Calculated properties

r2SCAN+rVV10 predicts that the reaction NH3(g) + CH3* → NH2* + CH4(g) (exchange with a surface group; the molecule's H atom bonds to the surface group's C atom, and the rest of the molecule stays on the surface) at a surface Ga atom on otherwise hydrogen-passivated GaN(0001) with an in-plane strain of +1.5% (75% H coverage of the top-layer atoms, H bonded to a neighbouring Ga, lateral cell area 1.08 nm²) has a Bader charge of the reacting Ga atom at the transition state of 1.64 e, a Bader charge of the reacting C atom at the transition state of -0.43 e, a Bader charge of the reacting N atom at the transition state of -1.26 e and a Bader charge of the reacting H atom at the transition state of 0.34 e.
r2SCAN+rVV10 gives the ligand transfer F* + SiCl4 → Cl* + SiFCl3, which hands Cl to a top Ga atom (originally bonded to 3 F and 2 O) on fluorinated β-Ga2O3(010), with 11.6 F per nm² (1.37 nm² cell) (remark: the surface is metastable, as it has a lower form) a Bader charge of the reacting Ga atom at the transition state of 2.04 e, a Bader charge of the reacting F atom at the transition state of -0.86 e, a Bader charge of the reacting Si atom at the transition state of 3.04 e and a Bader charge of the reacting Cl atom at the transition state of -0.57 e.
r2SCAN+rVV10 gives the reaction GaMe3 → GaMe2* + Me* (GaMe3 = trimethylgallium) at a full inhibitor layer of butanethiol (bound by BuSH → C4H9S* + ½ H2; 5.9 per nm²), less one molecule per cell, on pristine Mo(110) (supercell area of 1.54 nm²) a Bader charge of the reacting Ga atom at the transition state of 0.65 e and a Bader charge of the reacting C atom at the transition state of -0.42 e.
r2SCAN+rVV10 predicts that the reaction O-H* + O-Hf(NEtMe)3* → (O)2Hf(NEtMe)2* + HNEtMe (later ligand exchange; following O-H* + Hf(NEtMe)4 → O-Hf(NEtMe)3* + HNEtMe; the grafted Hf is bonded to two O of the surface) on a-InGaZnO₄ surface, OH coverage 6.9 nm⁻² (surface supercell of 1.16 nm²) (remark: one patch of a glass that a learned potential made) has a Bader charge of the reacting Ga atom at the transition state of 1.92 e, a Bader charge of the reacting Hf atom at the transition state of 2.64 e and a Bader charge of the reacting N atom at the transition state of -1.20 e.